Calculated properties

We ran r²SCAN on the (111) surface of Ti2Mn2FeAl (Cmcm) and found that its specific surface energy is 2.07 J/m².